When Na2Cr2SiS6 [C2/m] is calculated with r2SCAN, the shortest Si–S bond length is 2.30 Å, the shortest Cr–S bond length is 2.41 Å and the shortest Na–S bond length is 2.84 Å.

When La2Rh6Sb [C2/m] is calculated with r2SCAN, the reflectance at a wavelength of 450 nm is 51 %, the reflectance at a wavelength of 550 nm is 55 %, the reflectance at a wavelength of 633 nm is 61 % and the reflectance at a wavelength of 650 nm is 62 %.